DFT results

| Formula | System | Theory | Remark | Average phonon-defect scattering rate at 2 THz due to force-constant changes only [ns⁻¹] | Average phonon-defect scattering rate at 3 THz due to force-constant changes only [ns⁻¹] | Average phonon-defect scattering rate at 4 THz due to force-constant changes only [ns⁻¹] | Average phonon-defect scattering rate at 6 THz due to force-constant changes only [ns⁻¹] | Average phonon-defect scattering rate at 8 THz due to force-constant changes only [ns⁻¹] | Average phonon-defect scattering rate at 12 THz due to force-constant changes only [ns⁻¹] |
|---|---|---|---|---|---|---|---|---|---|
| zinc blende silicon carbide | Sn at the Si position (Sn_{Si}), neutral defects at 1e20 cm⁻³ | HSE06 (partly with r²SCAN force constants) + T-matrix and Boltzmann transport | the same calculation in r2SCAN missed its lab check; from a small supercell, whose images affect the defect strongly | 0.013 | 0.086 | 0.42 | 5.6 | 46 | 21 |